First-principles data

formula	symmetry	system	functional	result	experimental value
(10-10)-oriented rhombohedral Al4 Ni1 Pt2 surface	No. 166	slab thickness = 4.8 Å	r2SCAN+rVV10	N(E) within ~0.2 eV of EF 0.404 states/eV per atom	-
orthorhombic As4 Ga7 P3	No. 44	neutral As monovacancy (V_As) (site 1 of 4), cell size N_atoms = 28	HSE	theoretical width of the largest electronic gap close to EF 0.439 eV; theoretical energy gap between occupied and unoccupied states 0.000 eV	-
tetragonal Fe1 Hf3 Pt12	No. 123	neutral Hf monovacancy (V_Hf) (site 2 of 2), cell size N_atoms = 32	GGA-PBEsol	N(E) within ~0.4 eV of EF 0.641 states/eV per atom; spin polarisation of the electronic states near the Fermi level -8.52 %; net μ_spin per cell 9.358 Bohr magnetons; largest local magnetic moment (spin contribution) 3.447 Bohr magnetons	-
tetragonal CaTiO3 perovskite	-	-	r²SCAN	formation energy per atom -3.43 eV per atom	CaTiO3 (Pnma): formation enthalpy = -397.4 kcal/mol